Calculated properties

| Crystal | Space group | Theory | Remark | ΔE<sub>f</sub> [eV per atom] |
|---|---|---|---|---|
| YCuS2 | P2/m | GGA-PBEsol | - | -1.45 |
| Hf3SiC | Pm-3m | MACE-MPA-0 (machine-learned potential) | - | -0.44 |
| SiC<sub>2</sub>P<sub>4</sub> | No. 224 | MS0 | - | 1.70 |
| Ti<sub>2</sub>GeN | No. 194 | MS-PBEl | - | -1.19 |
| ordered IrBiSe<sub>0.5</sub>S<sub>0.5</sub> | No. 4 | LDA | - | -0.33 |
| Mg<sub>3</sub>Mn<sub>2</sub>FePt<sub>6</sub> | No. 65 | LDA | not the ground state; doubtful: it includes the strain energy of another functional's geometry | -0.46 |
| CuScBiCrO6 | Cm | GGA-PBEsol | doubtful | -1.82 |
| K<sub>2</sub>PbSnBi<sub>2</sub> | No. 156 | GGA-PBEsol | - | -0.24 |
| TiCuGaAl | Pmmm | GGA-PBEsol | - | -0.42 |
| SrAgSb | P63/mmc | PBEsol+D3(BJ) | - | -0.77 |
| LaHf<sub>2</sub>CoIr | No. 63 | GGA-PBEsol | - | -0.49 |
| NbTiGe<sub>2</sub> | No. 10 | GGA-PBEsol | - | -0.43 |